Calculated properties

Task: estimate the HSE06+D3 result for rhombohedral thulium bismuth telluride (TmBiTe<sub>3</sub>) [No. 160].
Answer: crystallographic density D<sub>x</sub> 8.02 g/cm3 and E<sub>hull</sub> (compound itself excluded from the hull) 21 meV per atom

Task: estimate the r2SCAN result for TiNb7Ga24 [P4/mmm].
Answer: crystallographic density D<sub>x</sub> 7.87 g/cm3, E<sub>hull</sub> (compound itself excluded from the hull) -2 meV per atom, cohesive energy 4.04 eV/atom and D(E<sub>F</sub>) 0.17 per eV per atom

Q: What does r2SCAN+rVV10 give for tetragonal calcium nickel arsenide (CaNi<sub>2</sub>As<sub>2</sub>) [No. 139]?
A: The crystallographic density D<sub>x</sub> is 6.33 g/cm3, the E<sub>hull</sub> (compound itself excluded from the hull) is -23 meV per atom, the cohesive energy is 4.37 eV/atom and the D(E<sub>F</sub>) is 0.46 per eV per atom.

Task: estimate the r2SCAN+rVV10 result for Ag3NbTe2Se2 [Cmm2].
Answer: crystallographic density D<sub>x</sub> 5.71 g/cm3, E<sub>hull</sub> (compound itself excluded from the hull) 75 meV per atom and cohesive energy 3.68 eV/atom

Experimentally, Cu3AsS4 (I-42m) has a density of 4.4 g/cm³ (luzonite, specific gravity of mineral).
Q: What does r2SCAN give for luzonite Cu<sub>3</sub>AsS<sub>4</sub>?
A: The crystallographic density D<sub>x</sub> is 4.51 g/cm3, the E<sub>hull</sub> (compound itself excluded from the hull) is 22 meV per atom, the cohesive energy is 3.58 eV/atom and the D(E<sub>F</sub>) is 0.03 per eV per atom.

Task: estimate the r2SCAN result for Co3PdN [Pm-3m].
Answer: crystallographic density D<sub>x</sub> 9.06 g/cm3, E<sub>hull</sub> (compound itself excluded from the hull) -8 meV per atom, cohesive energy 4.63 eV/atom and D(E<sub>F</sub>) 0.77 per eV per atom

Q: What does r2SCAN give for trigonal yttrium scandium nitride (YSc<sub>2</sub>N<sub>3</sub>) [No. 164]?
A: The crystallographic density D<sub>x</sub> is 4.91 g/cm3, the E<sub>hull</sub> (compound itself excluded from the hull) is 54 meV per atom and the cohesive energy is 6.48 eV/atom.

Q: What does r2SCAN+rVV10 give for hexagonal Sc<sub>10</sub>Ge<sub>3</sub>Te<sub>3</sub> [No. 189]?
A: The crystallographic density D<sub>x</sub> is 5.16 g/cm3, the E<sub>hull</sub> (compound itself excluded from the hull) is 49 meV per atom, the cohesive energy is 4.82 eV/atom and the D(E<sub>F</sub>) is 0.53 per eV per atom.

Q: What does r2SCAN give for orthorhombic intermetallic SrLaCu<sub>4</sub> [No. 47]?
A: The crystallographic density D<sub>x</sub> is 6.25 g/cm3, the E<sub>hull</sub> (compound itself excluded from the hull) is 39 meV per atom, the cohesive energy is 3.65 eV/atom and the D(E<sub>F</sub>) is 0.65 per eV per atom.

Task: estimate the r2SCAN+rVV10 result for orthorhombic intermetallic LiCaBi [No. 62].
Answer: crystallographic density D<sub>x</sub> 5.53 g/cm3, E<sub>hull</sub> (compound itself excluded from the hull) -85 meV per atom and cohesive energy 3.10 eV/atom

Q: What does r2SCAN+rVV10 give for monoclinic Mg<sub>2</sub>InSbN<sub>4</sub> [No. 7]?
A: The crystallographic density D<sub>x</sub> is 5.11 g/cm3, the E<sub>hull</sub> (compound itself excluded from the hull) is 0 meV per atom and the cohesive energy is 4.02 eV/atom.

Task: estimate the r2SCAN result for trigonal Hf<sub>4</sub>In<sub>2</sub>CN [No. 164].
Answer: crystallographic density D<sub>x</sub> 11.73 g/cm3, E<sub>hull</sub> (compound itself excluded from the hull) 3 meV per atom, cohesive energy 6.31 eV/atom and D(E<sub>F</sub>) 0.39 per eV per atom